Crystal	Space group	Method	Result
Sc₂HfZr	R3m, rhombohedral	r²SCAN	magnetic moment on the hafnium atom 0.14 Bohr magnetons; magnetic moment on the zirconium atom 0.09 Bohr magnetons
Ba2Cu2ThSe5	C2/m	r²SCAN+rVV10	EFG Vzz (Ba) 5.19 ×10²¹ V/m²; electric field gradient asymmetry η at the barium nucleus 0.51; Ba quadrupolar coupling constant CQ (absolute value) 29.6 MHz; frequency of the uppermost Ba NQR line 15.4 MHz; EFG Vzz (Cu) 1.22 ×10²¹ V/m²; electric field gradient asymmetry η at the copper nucleus 0.10
W₃MoSe₄S₄	P3m1, trigonal	r²SCAN+rVV10	average volume per atom 19.3 Å^3/atom
La6BiSb2As3	C2/m	r²SCAN+rVV10	rigidity modulus 37.5 GPa; Young's modulus 93.8 GPa; Poisson's ratio σ 0.25; density ρ 6.48 g cm⁻³; bulk modulus under hydrostatic loading 63.0 GPa; universal anisotropy index (5G_V/GR + KV/KR − 6) 1.1